DFT results

GGA-PBEsol gives ordered ZnTe₀.₅S₀.₅ (space group Pmc2₁, No. 26) a calculated E_gap of 1.12 eV. When ZnTe0.5S0.5 (alloy) is measured, the band gap is 2.36 eV.

GGA-PBEsol gives Cd₂GeP₄Si (space group I4̄, No. 82) a Debye temperature ΘD from the average sound velocity of 356.1 K.

HSE06 hybrid DFT gives Al₂As₂In₃P₃ (space group Imm2, No. 44) (biaxially strained by +1% in the (001) plane) an atomic volume of 24.7 A^3/atom.

GGA-PBEsol predicts that AlFeLa₂O₆ (space group I4/m, No. 87) (remark: not the ground state; without LO-TO splitting) has a highest phonon wavenumber at q = 0 (without LO–TO splitting) of 717 cm⁻¹.

r2SCAN meta-GGA predicts that AgClSeSr (space group P4/nmm, No. 129) has an E_f of -1.64 eV atom⁻¹.

LAK gives InBAl2Sb4 (space group I-4) a calculated E_gap of 0.93 eV.

PET-OMAD-S (machine-learned potential) predicts that BeLi2Br4 (space group I-42m) has a shear modulus (VRH average) of 4.72 GPa, a Hill Young's modulus EH of 12.65 GPa, a stiffness matrix element C11 of 16.15 GPa, a stiffness matrix element C12 of 9.10 GPa, a stiffness matrix element C13 of 14.08 GPa and a stiffness matrix element C33 of 21.69 GPa.

r2SCAN meta-GGA predicts that CdSe (space group Fm3̄m, No. 225) (biaxially strained by +2% in the (001) plane, cell otherwise fixed) has an electronic density of states near the Fermi level (within about 0.2 eV) of 0.168 states/eV per atom, a mean Fermi velocity ⟨vF⟩ of 2.989 10⁵ m/s, a strain energy Es of 8.677 meV/atom and a mean in-plane stress (negative in compression) of 2.849 GPa.

r2SCAN meta-GGA predicts that ordered Mo₀.₇₅W₀.₂₅O₃ (space group Pm, No. 6) has a maximum zone-centre vibrational frequency of the computational cell of 1031 cm⁻¹.

r2SCAN meta-GGA predicts that In2GaTe2Se (space group P-3m1) (+1.5% biaxial strain in the (11-20) plane) has a polarization-averaged intraband plasma energy of 5.655 eV, an orientationally averaged ρλ figure of merit of 13.86 10⁻¹⁶ Ω m², a strain energy Es of 2.463 meV/atom and a mean in-plane stress (negative in compression) of 1.117 GPa.

r2SCAN meta-GGA gives HfCo2Ga (space group Fm-3m) (-1% uniaxial strain along [111]) (remark: without LO-TO splitting) a highest phonon wavenumber at q = 0 (without LO–TO splitting) of 227 cm⁻¹.

DFT-LDA gives CaC4S4 (space group I41/amd) a calculated smallest direct gap of 1.623 eV.

GGA-PBEsol gives BaPdZn₂ (space group R3̄m, No. 166) an electronic density of states near the Fermi level (within about 0.2 eV) of 0.608 states/eV per atom, a mean Fermi velocity ⟨vF⟩ of 4.882 10⁵ m/s, a shear modulus (VRH average) of 16.48 GPa, a Hill Young's modulus EH of 44.92 GPa, a stiffness matrix element C11 of 111.2 GPa and a stiffness matrix element C12 of 56.50 GPa.

PET-MAD-S 1.6 (machine-learned potential) gives MgPb₂SnTe₄ (space group R3m, No. 160) a shear modulus (VRH average) of 20.38 GPa, a Hill Young's modulus EH of 52.25 GPa, a stiffness matrix element C11 of 62.53 GPa, a stiffness matrix element C12 of 26.01 GPa, a stiffness matrix element C13 of 30.17 GPa and a stiffness matrix element C33 of 61.21 GPa.

HSE06 hybrid DFT gives AuV (space group P4/nmm, No. 129) (in the TiAu lattice) a calculated E_gap of 0.00 eV.

GGA-PBEsol predicts that Co₄GaNb (space group F4̄3m, No. 216) has a calculated E_gap of 0.00 eV.